DFT results

Compound  System  Functional  Remark  Equilibrium charge state for EF = E_VBM of a-Si3N4 [e]  Stable charge state at the CBM of amorphous Si3N4 [e]
N on O's site near the interface of SiO2 on Si3N4  0.3 Å into the amorphous Si3N4 from interface 2, at a site bonded to 2 Si  HSE06  one site in one model; shallow levels aren't counted  1  -1